## supported In_2 cluster on bare α-Al2O3(0001), lowest form found, unreacted with the surface
DFT-PBEsol results
remark: the same calculation in r2SCAN+rVV10 missed its lab check
binding energy per atom relative to isolated adatoms (positive = bound): 0.42 eV
energy to remove one atom from the cluster as an isolated adatom: 0.83 eV
per-atom atomisation energy of the adsorbed cluster into gas-phase atoms, leaving the clean slab: 2.04 eV

## polar o-phase (Pca21) Hf0.5Zr0.5O2 (001) film with 6 layers of metal ions and vacuum on both sides, polar axis c, Hf and Zr in alternate planes, with 2 HF taken up on each face per 26 Å² cell, faces named by its polarization as cut
HSE06 on r2SCAN+rVV10 geometries results
remark: not checked against measurements; the film left that phase as it relaxed, and what it became depends on the search; rough, as the bare film leaves this phase
average adsorption energy E_ads per HF molecule, referenced to the clean slab (negative if favourable): -2.068 eV

## gas-phase dissociative ionization e⁻ + GeMe3(OAc) → GeMe3 + OAc⁺ (rearranged) + 2 e⁻
r2SCAN-D4//ωB97X-D3(BJ) results
remark: not checked against measurements
E_th (thermochemical, 0 K): 12.06 eV

## CH3CHCHCH adsorbed on Si-terminated PtSi(011) (axes b < a < c)
rev-vdW-DF2 results
Bader charge on the adsorbate (net): -1.23 e
work function shift on adsorption at 1 adsorbate per 1.58 nm²: -0.39 eV
highest adsorbate normal-mode frequency (harmonic approximation): 3027 cm⁻¹

## the reaction CCHCHCHCCC* + O* → CCCHCHCCC* + OH* on Mo(110)
rev-vdW-DF2 results
remark: not checked against measurements
reaction energy E_rxn, non-interacting separate adsorbates: 0.60 eV

## a-TiO2 with a surface OH coverage of 4.1 per nm², reaction Ru(cymene)(chd) → Ru(cymene)* + chd (Ru(cymene)(chd) = (1,3-cyclohexadiene)(p-cymene)ruthenium), 1.46 nm² cell
optB88-vdW//r2SCAN+rVV10 results
remark: r2SCAN+rVV10 missed its lab check on barriers; a higher saddle may lie on the way; a lower path may exist; a spin crossing wasn't calculated; one patch of a glass that a learned potential made; the saddle covers only part of the step
ΔE‡ (from the adsorbed state): 1.72 eV
transition-state energy relative to the separated reactants: 0.16 eV

## bare amorphous InGaZnO4, etch step (*Cl)(*O)2ZnCl → the surface without it + ZnCl2(g) (ZnCl2 leaving; once the site has reacted with 2 HCl), 1.16 nm² cell
rev-vdW-DF2//r2SCAN+rVV10 results
remark: not checked against measurements; one patch of a glass that a learned potential made; other bonds change too; the products lie above the transition state; the saddle covers only part of the step
overall barrier including desorption (largest rise from any state to a later one): 1.68 eV

## amorphous In-Ga-Zn oxide (In:Ga:Zn = 4:2:3), In atom (bonded to 6 O; 3.84 Å from the defect) at interstitial H (charge +1; as a hydroxyl; nearest metals Zn at 2.4 Å, In at 2.4 Å, In at 2.7 Å, In at 2.8 Å and In at 3.0 Å)
DFT-r2SCAN results
remark: such values missed their lab check, which had only other elements; a learned potential made the glass
¹¹⁵In C_Q: -158 MHz
EFG asymmetry parameter η: 0.79

## monolayer SnSe (SnS type), at +1% biaxial strain, uniform polarization reversal at fixed lattice, s is the path length over all atoms
r2SCAN+rVV10 results
remark: not checked against measurements
off-centre displacement of the metal atoms along the armchair axis at s = 0.14 Å: 0.33 Å
off-centre displacement of the metal atoms along the armchair axis at s = 0.27 Å: 0.23 Å
off-centre displacement of the metal atoms along the armchair axis at s = 0.45 Å: 0.09 Å
off-centre displacement of the metal atoms along the armchair axis at s = 0.56 Å: 0.03 Å
off-centre displacement of the metal atoms along the armchair axis at s = 0.66 Å: 0.00 Å

## PbTiO3 (perovskite), (001) film at -1% biaxial strain, space group P4mm, pseudocubic axes a ≤ b, single domain at 0 K and fixed strain
DFT (LDA) results
remark: the same calculation in r2SCAN+rVV10 missed its lab check; functionals give different space groups; the cell is polar, so this may be a frozen ferroelectric's response; r2SCAN+rVV10 missed a lab check of how strain shifts anatase's soft mode
out-of-plane polarization change ΔP_⊥ under a field of 1 MV/cm applied in the softer sense: 3.19 μC/cm²
electrostatic energy density stored at 1 MV/cm in the dielectrically softer direction along the film normal: 1.61 J/cm³

## the aqueous cleavage of the Si-O bond of SiH2(OSiH3)-OSiH3 (a cluster model of hydrogen silsesquioxane) by H3PO4, 3 further explicit waters, etchant at 1 mol/L, an alternative to the lowest path found, associative path
r2SCAN-D4/SMD//B3LYP-D4 results
remark: this method missed its lab check
Gibbs free energy of activation ΔG‡ at 25 °C for the greatest climb from the reactants or any previously reached minimum: 68.0 kJ/mol

## CH2CCHC(CH2)O on the Ni/Si-terminated NiSi(010) surface (b < a < c setting)
rev-vdW-DF2 results
minimum adsorbate–surface C–Si distance: 1.92 Å
minimum adsorbate–surface C–Ni distance: 2.16 Å
minimum adsorbate–surface O–Si distance: 1.71 Å
longest C-C bond length in the adsorbate: 1.50 Å
r(C–O) within the adsorbate: 1.39 Å

## LiRh3 (Imm2), r2SCAN structure, axes a < c < b
r2SCAN + SOC results
ballistic conductance per unit area across the (111) plane: 1.29 ×10¹⁵ S/m²

## Co vacancy on Si-terminated fluorite CoSi2(111), ideal cut, lowest-energy termination
DFT-r2SCAN results
remark: not checked against measurements; this ideal face wouldn't be stable in equilibrium
effective formation energy at 300 °C relative to the stoichiometric bulk crystal: 0.10 eV

## AlN, layered hexagonal, buckling suppressed by constraint, In dopant on 4.17% of cation sites, stress-free, one quasi-random Al46In2N48 cell
HSE06 on r2SCAN+rVV10 geometries results
remark: not checked against measurements
valence band edge relative to the wurtzite VBM, with levels aligned at the anions: 1.15 eV
ΔE_c relative to wurtzite (anion-aligned): 0.35 eV

## YNiGa2 (Cmcm), r2SCAN structure, axes a < c < b
DFT-HSE06 results
ρλ along the a axis at constant λ: 12.0 ×10⁻¹⁶ Ω m²
ρ₀λ product along b (constant mean free path approximation): 20.9 ×10⁻¹⁶ Ω m²
(ρ₀λ)_c, constant mean free path: 23.6 ×10⁻¹⁶ Ω m²
product of bulk resistivity and electron mean free path ρ_0λ (constant λ, conductivity averaged over directions): 17.3 ×10⁻¹⁶ Ω m²